First-principles data

Formula & Symmetry & Case & Theory & Remark & Result \\
\hline
orthorhombic Si$_{2}$N$_{2}$O (disilicon dinitride oxide) & Cmc2$_{1}$ & substitutional fluorine on the oxygen site neighboring substitutional aluminum on the silicon site, charge 0, C1 symmetry & PBEsol at r2SCAN's lattice & - & mean distance from Al to 3 N neighbours (for the defect's Al) 1.796 Å; bond length F-Si (at the defect) 1.708 Å \\
bare Ni(111) & - & ordered monolayer of the amine C8H19N (R-NH2 → RNH2*, R = octyl), 5.5 molecules per nm², 2 per cell & BEEF-vdW on rev-vdW-DF2 geometries & not checked against measurements; not every molecule is bonded to the surface & reaction energy per molecule (from the uncoated surface and the gas, negative if favourable) -0.94 eV \\
α-cristobalite SiO$_{2}$(101) surface with 4.9 single silanol groups per nm² & - & band of the Si-O stretch of OH bonded to Si (mixed with the motion of the slab's own bonds; bend of OH bonded to Si; the higher in wavenumber of 2 such; 6 modes per cell) at the reacting site after the step O-SiMe3* + BCl3 → O-BCl2* + SiMe3Cl (earlier: SiMe3(NMe2) binds at O-H and loses NMe2 as HNMe2), 1.6 nm² cell & PBEsol & not checked against measurements; the product may have lower forms & infrared intensity (per cell, field normal to the surface) 190 km/mol \\
amorphous In-Zn oxide (In:Zn = 5:1) & - & In atom (neighbours O at 1.99, 2.02, 2.07 and 2.08 Å; nearest metal In at 3.25 Å; 2.17 Å from the defect) at an O vacancy (charge +2; the missing O was bonded to 3 In; nearest metals In at 1.9 Å, In at 2.0 Å, In at 2.2 Å, In at 3.7 Å and In at 3.9 Å) & HSE06 on r2SCAN geometries & such values missed their lab check, which had only other elements; a learned potential made the glass & quadrupole coupling C_Q of ¹¹⁵In 311 MHz; field-gradient asymmetry η 0.76 \\
HCOOH(ads) → COOH(ads) + H(ads) on Ru(0001) at a Cl precoverage of 5.9 nm⁻² & - & 1.02 nm² cell & RPBE//rev-vdW-DF2 & - & activation barrier from the adsorbed reactant 0.85 eV; reverse activation barrier from the separately adsorbed products 0.89 eV; energy of the transition state less that on the clean surface, both relative to the gas 0.44 eV \\
amorphous oxide with a metal composition of In:Ga:Zn = 1:3:2 & - & Ga atom (bonded to 4 O; 3.59 Å from the defect) at interstitial H (charge -1; as a hydroxyl; nearest metals Ga at 2.3 Å, Zn at 2.5 Å, Zn at 3.0 Å, In at 3.2 Å and Zn at 3.4 Å) & r2SCAN & such values missed their lab check; a learned potential made the glass; metals trap two of the electrons, and in HSE06 such forms are almost never as stable as charge +1 & quadrupole coupling C_Q of ⁷¹Ga -17.2 MHz; field-gradient asymmetry η 0.63 \\
Cu/Ag(111) (single adatom, 3% biaxial tensile strain) & - & - & PBEsol & not checked against measurements & hopping diffusion barrier in the easiest direction 0.088 eV \\
ZnTe (zinc telluride) & - & substitutional molybdenum on the zinc site & r2SCAN+rVV10 & the spin is unsure; this charge state isn't settled & local moment on the Mo atom (charge +2, in its PAW sphere) 1.82 μB; local moment on the Mo atom (charge +1, in its PAW sphere) 2.46 μB; local moment on the Mo atom (charge -1, in its PAW sphere) 0.89 μB \\
amorphous Ga-Zn oxide (Ga:Zn = 1:1) & - & Zn atom (bonded to 5 O; 3.73 Å from the defect) at an O vacancy holding two H (charge 0; as two H on metals; the missing O was bonded to 2 Ga and 1 Zn; nearest metals Ga at 1.8 Å, Zn at 2.0 Å, Zn at 3.0 Å, Zn at 3.1 Å and Ga at 3.2 Å) & r2SCAN & such values missed their lab check; a learned potential made the glass; includes a lasting rearrangement of the glass; the sign means little, as η is near 1 & quadrupole coupling C_Q of ⁶⁷Zn 16.4 MHz; field-gradient asymmetry η 0.94 \\
anatase-phase TiO$_{2}$(001) with 4.7 monodentate OH per nm² & - & band of the Ti-O stretch of OH bonded to Ti (mixed with the bend of OH bonded to Ti; torsion of OH bonded to Ti; the higher in wavenumber of 2 such; 4 modes per cell), 1.3 nm² cell & r2SCAN+rVV10 & such values missed their lab check in r2SCAN+rVV10; the real surface's full reconstruction is left out & harmonic wavenumber (intensity-weighted mean) 824 cm-1; harmonic wavenumber with D in place of H 702 cm-1 \\
amorphous In$_{2}$O$_{3}$ (a-In$_{2}$O$_{3}$) & - & O atom (bonded to 4 In; 3.00 Å from the defect) at an O vacancy holding one H (charge +1; as H on metal; the missing O was bonded to 4 In; nearest metals In at 2.0 Å, In at 2.4 Å, In at 2.5 Å, In at 2.6 Å and In at 3.4 Å) & HSE06 on r2SCAN geometries & such values missed their lab check; a learned potential made the glass & quadrupole coupling C_Q of ¹⁷O -1.08 MHz \\
pristine Rh(111) & - & intact adsorbed SiMeCl3, coverage 1.01 per nm² & r2SCAN on r2SCAN+rVV10 geometries & at best metastable, as a reacted form is lower & work function with the adsorbate 4.33 eV \\
F-adsorbed cubic TaN(100) (θ = 7.8 F/nm², initially adsorbate-free surface) & - & removal of one surface atom as TaF(g), 0.77 nm² cell & rev-vdW-DF2//r2SCAN+rVV10 & not checked against measurements; an upper bound; r2SCAN+rVV10's magnetism here may be an artefact; the starting surface has a lower form & removal energy (at the easiest site found, with any ligands taken from the surface) 7.76 eV \\
ZnTe (F-43m) with Cu on 3.12% of the Zn sites (5.6×10²⁰ cm⁻³) & - & periodic array of neutral dopants, at the undoped r2SCAN+rVV10 lattice, no spin-orbit coupling & r2SCAN & not checked against measurements & Fermi level below the valence band edge 0.134 eV; Fermi level below the conduction band edge 1.894 eV \\
Ge(001)–GeO$_{2}$ interface & - & O atom (bonded to 2 Ge at 1.74 to 1.76 Å with an angle of 151°; 3.0 Å from the defect's centre; 1.3 Å into the amorphous GeO2 from the interface) at an O vacancy (charge 0; 0.1 Å into the amorphous GeO2 from the interface) in a stack & PBEsol ΔSCF on HSE06 geometries & atoms' shifts narrowly missed their lab check; one small model of the interface & core-level O 1s binding-energy shift (relative to the mean line inside the amorphous GeO2 without the defect) -0.69 eV; initial-state part of the O 1s shift (relative to the mean line inside the amorphous GeO2 without the defect) -0.12 eV; final-state (screening) part of the O 1s shift (relative to the mean line inside the amorphous GeO2 without the defect) -0.57 eV \\
MgO & Fm-3m & N on O's site next to a vacancy of Mg, charge 0, spin 1/2, about Cs symmetry, nucleus: O with 1 N at 1.42 Å and 3 Mg at 1.99 to 2.29 Å, 1.42 Å from the atom with the most spin & HSE06 & this charge is never the stable one & isotropic ¹⁷O hyperfine coupling a -22.3 MHz; axial ¹⁷O hyperfine coupling b (A∥ = a + 2b) -35.6 MHz; quadrupole coupling eQVzz/h of ¹⁷O -12.9 MHz; field-gradient asymmetry η 0.51; net spin on the atom (in its Voronoi cell) 0.196 electrons; net s spin on the atom (in its PAW sphere) 0.004 electrons \\
single Nb adatom on the bare W termination of WC(0001) & - & unreacted with the surface & PBEsol & the same calculation in r2SCAN+rVV10 missed its lab check; the program warned about an electronic state & binding energy against the free atom (positive if bound) 6.48 eV \\
amorphous Ga-Zn-O with Ga:Zn = 1:5 & - & H atom (neighbours Zn at 1.66 Å (which has 3 O), Zn at 1.68 Å (4 O); nearest O at 2.61 and 2.78 Å) at interstitial H (charge -1; as H on metal; nearest metals Zn at 1.7 Å, Zn at 1.7 Å, Ga at 2.9 Å, Zn at 3.2 Å and Zn at 3.2 Å) & r2SCAN & such values missed their lab check, which had only other elements; a learned potential made the glass; usually not the lowest form at this charge & quadrupole coupling C_Q of ²H -0.041 MHz; field-gradient asymmetry η 0.75 \\
amorphous Ga-Zn-O with Ga:Zn = 2:1 & - & Zn atom (bonded to 4 O; 3.87 Å from the defect) at interstitial H (charge -1; as a hydroxyl; nearest metals Ga at 2.4 Å, Zn at 2.7 Å, Ga at 2.8 Å, Ga at 3.0 Å and Ga at 3.0 Å) & r2SCAN & not checked against measurements; a learned potential made the glass; metals trap two of the electrons; without the cell's charged background, about 0.2 eV higher per unit of positive charge; with the core hole its sign may differ & initial-state Zn 1s binding-energy shift (relative to its element's mean in the defect-free film) 0.17 eV; initial-state Zn 1s binding-energy shift (relative to the same atom without the defect) -0.06 eV \\
chlorine-passivated Si$_{0.5}$Ge$_{0.5}$(100)-2×1 surface with a single Cl bonded to every dimer atom & - & etch step (*Ge)(*Si)GeCl2 + HCl(g) → (*Ge)GeCl3 + *SiH (HCl breaking the Ge-Si back bond; once the site has reacted with 1 HCl), at the Ge that starts bonded to Cl at 2.17, Cl at 2.18, Si at 2.41 and Ge at 2.45 Å, whose 2.41 Å bond breaks, 1.22 nm² cell & r2SCAN+rVV10 & this method missed its lab check on barriers; a lower path may exist; includes the strain of a crowded layer; one random arrangement of the alloy & activation barrier (from the adsorbed state) 1.75 eV; transition-state energy (relative to the separated reactants) 1.54 eV; reverse barrier 1.97 eV; overall barrier (largest rise from any state to a later one) 1.75 eV \\
anatase TiO2 with 1 Bi for Ti and 1 Ta for Ti in 16 formula units & - & lowest arrangement found, stress-free, space group P1, the ideal anatase cell's axes a ≤ b & PBEsol on r2SCAN+rVV10 geometries & not checked against measurements & mean Born effective charge of Ta along a 7.28 e; mean Born effective charge of Ta along b 6.82 e; mean Born effective charge of Ta along c 6.93 e; mean Born effective charge of O along a -3.14 e; mean Born effective charge of O along b -3.15 e; mean Born effective charge of O along c -2.76 e \\
rhombohedral ZnInGaO$_{4}$ (indium gallium zinc oxide) & R3m & substitutional zirconium on the zinc site, ordered model, charge +2, no free-carrier scattering, 1e20 defects/cm³ & r2SCAN + T-matrix and Boltzmann transport & this method missed its lab check on dopants that give free carriers; the defect's scattering is probably a little low; the real, disordered material conducts heat much less well & mean phonon-defect scattering rate from the force-constant change alone (1.5 THz) 1.4 ns⁻¹; mean phonon-defect scattering rate from the force-constant change alone (2 THz) 6.8 ns⁻¹ \\
a free-standing (001) film of 6 cation layers cut from monoclinic (P21/c) Hf0.5Zr0.5O2 & - & Hf and Zr in alternate planes, 2×1 cell, bare, doped with 1 Ti for Hf per 53 Å² cell, dopants in the second cation layer at the face with the lower vacuum level before doping & LDA on r2SCAN+rVV10 geometries & not checked against measurements & solution energy (taking up rutile TiO2 and giving off monoclinic HfO2) 0.218 eV per Ti; change on doping in the vacuum-level step (face with the higher vacuum level before doping minus face with the lower vacuum level before doping) 0.01 eV \\
NH$_{2}$ adsorbed on Mo(110) already carrying 1.8 CH$_{2}$CHCHCH$_{2}$ adsorbates per square nanometre & - & 1.12 nm² cell & r2SCAN+rVV10//rev-vdW-DF2 & the same calculation in rev-vdW-DF2 missed its lab check on clean surfaces; the layer has a lower arrangement that the search missed & formation energy (against NH3(g) and H2(g)) -1.38 eV; change in adsorption energy from the clean surface (positive if weaker) -0.07 eV \\
non-crystalline Y$_{2}$Si$_{2}$O$_{7}$ & - & reaction Y-O + NH3 → Y-NH2 + H-O of one molecule with one Y-O bond, at one 2.37 Å bond picked as typical, with the attacked Y bonded to 7 O, and the leaving O to 1 Si and 2 Y at angles of 87° and 129° to the bond, in the product & r2SCAN+rVV10 & a learned potential made the glass; other bonds change too; the attacked bond doesn't fully break & distance from the attacked Y to the leaving O 2.51 Å; distance from the attacked Y to the molecule's N 2.44 Å; distance from the molecule's N to the transferred H 2.93 Å; distance from the leaving O to the transferred H 0.98 Å \\
rutile SnO2 & P42/mnm & Ru migration by the interstitial mechanism, path: the lowest for long-range travel, charge +2 & HSE06 & a change of spin could lower the barrier; a rival form or path lies close; the supercell may bias an open shell's anisotropy; not checked against measurements & slope of the migration barrier with tensile biaxial strain in the (001) plane 169 meV/%; slope of the migration barrier with tensile strain under uniaxial stress along [100] 35 meV/% \\
orthorhombic antimony triselenide & - & substitutional palladium on the antimony site, on the 4c site with 5 Se neighbours at a mean 2.84 Å & DD-RSH-CAM & - & zero phonon line (electron capture at charge 0) 0.88 eV; relaxation energy (electron capture at charge 0) 0.55 eV; mean phonon energy (electron capture at charge 0) 15 meV; lower bound on the Huang Rhys factor (electron capture at charge 0) 37.6; classical barrier to nonradiative capture (electron capture at charge 0) 0.05 eV \\
amorphous Ga2O3 & - & O atom (bonded to 3 Ga at 1.85 to 1.93 Å) (the higher in coupling of 2 such), defect-free, quenched sample 6 & r2SCAN with semicore states & such values missed their lab check; a learned potential made the glass & quadrupole coupling C_Q of ¹⁷O 5.15 MHz \\
baddeleyite-type hafnia & - & substitutional osmium on the hafnium site, charge +1, spin 3/2, about C1 symmetry & HSE06 & - & net spin on all the Hf atoms 0.05 electrons; net spin on all the O atoms 0.82 electrons; net spin on all the Os atoms 2.13 electrons \\
hydroxylated (0001) surface of hexagonal La$_{2}$O$_{3}$ with 10.0 OH groups per nm² & - & O atom (in CHO2; bonded to C, and to La of the surface; accepting an H bond from O) of the adsorbed product of the step OH* + HCOOH → O2CH* + H2O, coverage 0.83 per nm² & r2SCAN+rVV10 & one of several forms of this termination; the surface is metastable, as it has a lower form; the product may have lower forms & bond length O-C 1.24 Å; bond length O-La (to the surface) 2.76 Å; hydrogen-bond length from H to its acceptor (accepted from O) 2.13 Å; height above the adsorbate-free surface's top heavy atom 1.0 Å \\
the gas-phase ligand exchange Pt(CH3)2(cod) + GeH4 → PtH(CH3)(cod) + GeH3CH3 & - & cod: 1,5-cyclooctadiene & ωB97M-V//ωB97X-D3(BJ) & not checked against measurements & transition-state enthalpy at 298 K (relative to the separated reactants, singlet path, step 1 of 2) 57.4 kJ/mol \\
CH3N(CH3)CH2CH2NCH3 adsorbed on Al-terminated Ni2Al3(10-11) & - & - & r2SCAN+rVV10//rev-vdW-DF2 & the same calculation in rev-vdW-DF2 missed its lab check & formation energy (against CH4(g), NH3(g) and H2(g)) 3.27 eV \\